DFT results

With r2SCAN, we obtain for a Zn atom (bonded to 4 O at 1.92 to 1.97 Å) in amorphous InGaZnO4 (cooled at 270 K/ps) (defect-free, quenched sample 2) (remark: such values missed their lab check; a learned potential made the glass; the sign means little, as η is near 1) a QCC C_Q for Zn-67 of 14.6 MHz and a quadrupolar asymmetry parameter ηQ of 0.93.

Calculations on a Zn atom (bonded to 4 O; 2.73 Å from the defect) at interstitial H (charge +1; as a hydroxyl; nearest metals Zn at 2.3 Å, Zn at 2.3 Å, Zn at 2.5 Å, Zn at 2.5 Å and In at 2.6 Å) in amorphous indium zinc oxide with an atomic In:Zn ratio of 1:3 with HSE06 on r2SCAN geometries (remark: such values missed their lab check; a learned potential made the glass; the sign means little, as η is near 1) yield a QCC C_Q for Zn-67 of -11.2 MHz.

Calculations on a Zn atom (bonded to 4 O; 2.50 Å from the defect) at interstitial H (charge -1; as a hydroxyl; nearest metals In at 2.2 Å, Zn at 2.4 Å, Zn at 2.5 Å, In at 2.5 Å and In at 2.9 Å) in amorphous In-Ga-Zn oxide (In:Ga:Zn = 5:1:6) with HSE06 on r2SCAN geometries (remark: such values missed their lab check; a learned potential made the glass; metals trap two of the electrons, and in HSE06 such forms are almost never as stable as charge +1; includes a lasting rearrangement of the glass) yield a QCC C_Q for Zn-67 of 18.8 MHz.